zircon-type gadolinium orthovanadate by HSE06 -> theoretical largest Eg near the Fermi energy 4.550 eV, theoretical gap between the highest occupied and lowest unoccupied levels 4.550 eV, largest atomic spin magnetic moment 6.949 Bohr magnetons
orthorhombic beryllium silicon nitride, substitutional Ga impurity at the Be site, 1 in every 8 substituted by HSE06 -> theoretical largest Eg near the Fermi energy 4.015 eV, theoretical gap between the highest occupied and lowest unoccupied levels 1.404 eV, net spin magnetic moment per cell 1 Bohr magnetons, largest atomic spin magnetic moment 0.109 Bohr magnetons